{"formula": "thermal Ni ALD on Ni(111) with (EtCp)2Ni dosed before H2O2", "case": "doses: 10 Pa for 2 s then 100 Pa for 10 s, with 5 s purges", "xc": "a mean-field microkinetic model on rev-vdW-DF2 (worse than guessing on published processes)", "remark": "this model missed its lab check; may miss an oxide, with no Hubbard U; the model has no sink for the precursor's carbon, so any that stays limits growth; no growth of Ni, with solid C favoured; that may be false, as this functional puts deposition too far uphill", "net Ni gain per ALD cycle at a substrate temperature of 100 °C [atoms/nm²]": 0.00}